| Formula | Space group | System | Functional | Remark | Result |
|---|---|---|---|---|---|
| trigonal ordered Mg0.75Hg0.25S | P3m1, #156 | - | PET-OMat-S (machine-learned potential) | - | shear modulus (Hill average) 18.31 GPa; Young's modulus (Hill average) 49.31 GPa; elastic constant C11 79.74 GPa; elastic constant C12 45.30 GPa; elastic constant C13 38.15 GPa; elastic constant C33 80.39 GPa |
| Ca3La3Sn2 | Pmmm | - | DFT (PBEsol) | - | lattice constant a 4.904 Å; lattice constant b 4.963 Å; lattice constant c 10.06 Å; density 5.253 g/cm³; mean distance to the nearest neighbour 3.473 Å |
| orthorhombic Ga3PAs2 | Imm2, #44 | -2.25% [001] uniaxial strain, lateral dimensions fixed | GFN1-xTB (tight binding) | - | energy relative to the unstrained cell 3.399 meV/atom; uniaxial stress, positive in tension -2.073 GPa |
| Cs2CdPbI6 | Fm-3m | - | PET-MAD-S 1.6 (machine-learned potential) | - | longitudinal speed of sound in a polycrystal 2.417 km/s; transverse speed of sound in a polycrystal 1.255 km/s; elastic Debye temperature 116.3 K |
| KMgSb | P4/nmm | - | DFT-LDA | - | elastic constant C33 43.35 GPa; elastic constant C44 12.17 GPa; Poisson's ratio (Hill average) 0.252; longitudinal speed of sound in a polycrystal 3.856 km/s; transverse speed of sound in a polycrystal 2.221 km/s; elastic Debye temperature 236.6 K |
| Mg3CuO4 | P2/m | - | DFT-LDA | doubtful: it includes the strain energy of another functional's geometry | energy of formation -2.27 eV per atom |
| trigonal TiMoN2 | P-3m1, #164 | uniaxial strain ε = +1% along [1-100] | DFT (PBE) | - | volume 10.0 Å³ per atom |
| tetragonal CdSnO2 | P4/mmm, #123 | - | DFT (PBE) | - | density of states within about 0.2 eV of the Fermi level 0.118 states/eV per atom |